First-principles data

Calculations on the (010) surface of orthorhombic Ga1 In1 N2 in Pmc2_1, #26 (11.8 Å thin film) with PBE yield an ionisation energy of 5.1 eV.